r2SCAN+rVV10 run on Bi2TmK3S6 (space group C2/m) finished: mean Bader charge (K) = 0.80 e, mean Bader charge (Tm) = 1.98 e, mean Bader charge (Bi) = 1.39 e, mean Bader charge (S) = -1.20 e
r2SCAN run on CuLi2Cl3 (space group Imm2) finished: calculated band gap = 2.7 eV